Hf5S3Se5Te2 (P3m1, trigonal), I at the Se position (site 2 of 5), site fraction 1/15; r2SCAN+D3(BJ); DOS near EF (about ±0.4 eV): 0.219 states/eV per atom
Ag2HfCl6 (P-31m, trigonal); DFT (LDA); theoretical direct gap Eg,dir: 2.458 eV